Calculated properties

Within r²SCAN+D3(BJ), Sb_Zr in trigonal ZrTiS3Se in P3m1 (1 in every 4 substituted) is found to have a substitution energy of 5.17 eV.
Au_Pb (site 2 of 2) in tetragonal Pb3SnTe4 in P4/mmm (1 in every 12 substituted) was studied in RPBE (remark: doubtful: it includes the strain energy of another functional's geometry), where its substitution energy equals 1.95 eV.
Hf_Nb in tetragonal NbP in I41md (1 in every 18 substituted) was studied in DFT (LDA), where its substitution energy equals -0.15 eV.
Within MACE-MPA-0 (machine-learned potential), Zn_In in hexagonal InGaO3 (1 in every 6 substituted) is found to have a substitution energy of 1.79 eV.
Bi_Te (next to 1 Cd and 3 Mg) in monoclinic MgCd3ZnTe5 in Cm (1 in every 15 substituted) was studied in PET-OMat-S (machine-learned potential), where its substitution energy equals 2.25 eV.
Within DFT-PBEsol, Sr_Ba in tetragonal BaPtSi3 in I4mm (1 in every 5 substituted) is found to have a substitution energy of -0.09 eV.
Within DFT (LDA), Ga_Zn (site 2 of 3) in trigonal CdZn3O4 in P3m1 (1 in every 12 substituted) (remark: doubtful: it includes the strain energy of another functional's geometry) is found to have a substitution energy of -0.72 eV.
Within DFT-r2SCAN, B_Si in 3C-SiC (1 in every 16 substituted) (remark: doubtful: it includes the strain energy of another functional's geometry) is found to have a substitution energy of 2.62 eV.
Hf_Zr in Zr2CS MAX phase in P63/mmc (1 in every 16 substituted) was studied in DFT-PBEsol, where its substitution energy equals 0.06 eV.
C_N in hexagonal ZrN in P63/mmc ((0001)-oriented, in-plane biaxial strain of +0.8%, 1 of 18 sites doped) was studied in DFT-PBEsol, where its substitution energy equals 2.19 eV.
Within DFT-r2SCAN, Al_Si in rhombohedral HfSiC2 in R3m (1 in every 7 substituted) (remark: doubtful: it includes the strain energy of another functional's geometry) is found to have a substitution energy of 0.71 eV.
As_Te in tetragonal Li5GaN2Te in P4/mmm (1 in every 4 substituted) was studied in DFT-PBE (remark: doubtful: it includes the strain energy of another functional's geometry), where its substitution energy equals 1.07 eV.
Ti_Ta in hexagonal TaMo3N4 in P-6m2 (1 in every 4 substituted) was studied in DFT-PBEsol, where its substitution energy equals -1.10 eV.
C_N (next to 3 Al and 3 Y) in rhombohedral Y2ScAlN4 in R-3m (1 in every 16 substituted) was studied in MACE-MPA-0 (machine-learned potential), where its substitution energy equals 3.20 eV.
Within SevenNet-0 (machine-learned potential), Ag_Si in orthorhombic TiSiO4 in Cmmm (1 in every 4 substituted) is found to have a substitution energy of 9.89 eV.
Bi_Ti (6-fold site) in trigonal Ti2NbCAs2 in P3m1 (1 in every 8 substituted) was studied in DFT-PBE (remark: doubtful: it includes the strain energy of another functional's geometry), where its substitution energy equals 3.52 eV.
Cl_O in a sheet of YOI (1 in every 8 substituted) was studied in SevenNet-0 (machine-learned potential), where its substitution energy equals 4.23 eV.
Within DFT-PBE, Ga substituting for C in SiCO4 in C2221 (1 in 4) (remark: doubtful: it includes the strain energy of another functional's geometry) is found to have a substitution energy of 0.39 eV.
Within DFT-PBEsol, Zn_Cd in tetragonal CdAl2S4 in I41/amd (1 in every 4 substituted) (remark: doubtful) is found to have a substitution energy of -0.39 eV.
P substituting for O (site 4 of 6) in CdZn5O6 in P3m1 (1 in 18) was studied in DFT (LDA) (remark: doubtful: it includes the strain energy of another functional's geometry), where its substitution energy equals 4.89 eV.
Si_Al in cubic WOs2Al in Fm-3m (1 in every 8 substituted) was studied in DFT-PBE, where its substitution energy equals 0.84 eV.
Mg_In (site 2 of 2) in trigonal In2GaP3 in P3m1 (1 in every 8 substituted) was studied in DFT (LDA) (remark: doubtful: it includes the strain energy of another functional's geometry), where its substitution energy equals 0.14 eV.
Within BLYP, Pb_In in tetragonal InBN2 in P-4m2 (1 in every 8 substituted) (remark: doubtful: it includes the strain energy of another functional's geometry) is found to have a substitution energy of 2.82 eV.
As_Te (site 3 of 5) in monoclinic W2Mo2Se3Te5 in Pm (1 in every 10 substituted) was studied in DFT-PBE (remark: doubtful: it includes the strain energy of another functional's geometry), where its substitution energy equals 0.47 eV.